Computed values

Task: estimate the r²SCAN result for Cu12Al3Si (space group No. 123).
Answer: small-sphere absorption in water over the 400–700 nm range 24 μm²/μm³ and small-sphere absorption in water over the 700–1350 nm range 1.9 μm²/μm³

Q: What does r²SCAN give for Mg4SnBi (space group C2/c)?
A: The small-sphere absorption in water over the 400–700 nm range is 10 μm²/μm³ and the small-sphere absorption in water over the 700–1350 nm range is 5.3 μm²/μm³.

Task: estimate the r²SCAN result for VFe9Al2 (space group No. 123).
Answer: small-sphere absorption in water over the 400–700 nm range 13 μm²/μm³ and small-sphere absorption in water over the 700–1350 nm range 3.4 μm²/μm³

Q: What does r²SCAN+rVV10 give for Ag2CdSnS4 (space group No. 6)?
A: The small-sphere absorption in water over the 400–700 nm range is 5.1 μm²/μm³ and the small-sphere absorption in water over the 700–1350 nm range is 2.1 μm²/μm³.

Q: What does r²SCAN give for YAgGa2Al (space group No. 119)?
A: The small-sphere absorption in water over the 400–700 nm range is 14 μm²/μm³ and the small-sphere absorption in water over the 700–1350 nm range is 4.8 μm²/μm³.

Task: estimate the r²SCAN+rVV10 result for Ca2LaScSe4 (space group No. 10).
Answer: small-sphere absorption in water over the 400–700 nm range 9.2 μm²/μm³ and small-sphere absorption in water over the 700–1350 nm range 26 μm²/μm³

Q: What does r²SCAN give for Mg6PdIn5 (space group No. 65)?
A: The small-sphere absorption in water over the 400–700 nm range is 8.8 μm²/μm³ and the small-sphere absorption in water over the 700–1350 nm range is 2.6 μm²/μm³.

Task: estimate the r²SCAN result for LaAu5In (space group No. 119).
Answer: small-sphere absorption in water over the 400–700 nm range 18 μm²/μm³ and small-sphere absorption in water over the 700–1350 nm range 5.4 μm²/μm³

Task: estimate the r²SCAN result for Ti4C2As (space group No. 63).
Answer: small-sphere absorption in water over the 400–700 nm range 13 μm²/μm³ and small-sphere absorption in water over the 700–1350 nm range 5.9 μm²/μm³

Q: What does r²SCAN give for Ca4RhZn3 (space group No. 25)?
A: The small-sphere absorption in water over the 400–700 nm range is 31 μm²/μm³ and the small-sphere absorption in water over the 700–1350 nm range is 6.0 μm²/μm³.

Q: What does r²SCAN give for BaZn2Sn2 (space group No. 129)?
A: The small-sphere absorption in water over the 400–700 nm range is 11 μm²/μm³ and the small-sphere absorption in water over the 700–1350 nm range is 6.1 μm²/μm³.

Q: What does r²SCAN give for Sr5Ag2Au (space group I4/mcm)?
A: The small-sphere absorption in water over the 400–700 nm range is 49 μm²/μm³ and the small-sphere absorption in water over the 700–1350 nm range is 6.0 μm²/μm³.

Task: estimate the r²SCAN result for Zr2Rh5Ga (space group No. 55).
Answer: small-sphere absorption in water over the 400–700 nm range 8.0 μm²/μm³ and small-sphere absorption in water over the 700–1350 nm range 4.5 μm²/μm³

Task: estimate the r²SCAN result for Mg3Ag4 (space group No. 139).
Answer: small-sphere absorption in water over the 400–700 nm range 16 μm²/μm³ and small-sphere absorption in water over the 700–1350 nm range 1.9 μm²/μm³

Task: estimate the r²SCAN result for YIr6Ge3Si (space group P-6m2).
Answer: small-sphere absorption in water over the 400–700 nm range 11 μm²/μm³ and small-sphere absorption in water over the 700–1350 nm range 4.8 μm²/μm³

Task: estimate the r²SCAN result for MgZrHg2 (space group P4/mmm).
Answer: small-sphere absorption in water over the 400–700 nm range 11 μm²/μm³ and small-sphere absorption in water over the 700–1350 nm range 6.5 μm²/μm³

Q: What does r²SCAN give for CaPd6Sb4 (space group No. 187)?
A: The small-sphere absorption in water over the 400–700 nm range is 23 μm²/μm³ and the small-sphere absorption in water over the 700–1350 nm range is 5.9 μm²/μm³.

Q: What does r²SCAN give for BaCa3Mg4 (space group P4/mmm)?
A: The small-sphere absorption in water over the 400–700 nm range is 32 μm²/μm³ and the small-sphere absorption in water over the 700–1350 nm range is 8.8 μm²/μm³.

Q: What does r²SCAN give for PdInSn (space group No. 69)?
A: The small-sphere absorption in water over the 400–700 nm range is 14 μm²/μm³ and the small-sphere absorption in water over the 700–1350 nm range is 3.8 μm²/μm³.

Q: What does r²SCAN give for Sr2PtAu3Ge4 (space group No. 115)?
A: The small-sphere absorption in water over the 400–700 nm range is 26 μm²/μm³ and the small-sphere absorption in water over the 700–1350 nm range is 5.7 μm²/μm³.

Q: What does r²SCAN give for Ba2Ir2Al3 (space group No. 12)?
A: The small-sphere absorption in water over the 400–700 nm range is 21 μm²/μm³ and the small-sphere absorption in water over the 700–1350 nm range is 6.4 μm²/μm³.

Q: What does r²SCAN+rVV10 give for PdAu2Bi4 (space group C2/m)?
A: The small-sphere absorption in water over the 400–700 nm range is 15 μm²/μm³ and the small-sphere absorption in water over the 700–1350 nm range is 2.3 μm²/μm³.

Q: What does r²SCAN give for BaNi2Al2 (space group No. 129)?
A: The small-sphere absorption in water over the 400–700 nm range is 26 μm²/μm³ and the small-sphere absorption in water over the 700–1350 nm range is 6.1 μm²/μm³.

Task: estimate the r²SCAN+rVV10 result for La6Ge3SeS2 (space group No. 12).
Answer: small-sphere absorption in water over the 400–700 nm range 15 μm²/μm³ and small-sphere absorption in water over the 700–1350 nm range 7.9 μm²/μm³

Q: What does r²SCAN give for Ta6Rh5Ir (space group No. 71)?
A: The small-sphere absorption in water over the 400–700 nm range is 10 μm²/μm³ and the small-sphere absorption in water over the 700–1350 nm range is 6.7 μm²/μm³.

Task: estimate the r²SCAN result for Pd3Zn (space group No. 139).
Answer: small-sphere absorption in water over the 400–700 nm range 16 μm²/μm³ and small-sphere absorption in water over the 700–1350 nm range 4.7 μm²/μm³

Task: estimate the r²SCAN result for Ir2FeGa (space group No. 139).
Answer: small-sphere absorption in water over the 400–700 nm range 8.6 μm²/μm³ and small-sphere absorption in water over the 700–1350 nm range 4.3 μm²/μm³

Task: estimate the r²SCAN result for LaMg10Zn2 (space group No. 69).
Answer: small-sphere absorption in water over the 400–700 nm range 11 μm²/μm³ and small-sphere absorption in water over the 700–1350 nm range 2.5 μm²/μm³

Task: estimate the r²SCAN result for Sr2CuAu2 (space group No. 12).
Answer: small-sphere absorption in water over the 400–700 nm range 30 μm²/μm³ and small-sphere absorption in water over the 700–1350 nm range 8.3 μm²/μm³

Q: What does r²SCAN give for Ti3Mo3B4 (space group No. 38)?
A: The small-sphere absorption in water over the 400–700 nm range is 11 μm²/μm³ and the small-sphere absorption in water over the 700–1350 nm range is 4.1 μm²/μm³.

Q: What does r²SCAN give for ScHf2Zr3N6 (space group No. 12)?
A: The small-sphere absorption in water over the 400–700 nm range is 63 μm²/μm³ and the small-sphere absorption in water over the 700–1350 nm range is 1.2 μm²/μm³.

Q: What does r²SCAN give for BaAg6As2 (space group No. 123)?
A: The small-sphere absorption in water over the 400–700 nm range is 18 μm²/μm³ and the small-sphere absorption in water over the 700–1350 nm range is 8.9 μm²/μm³.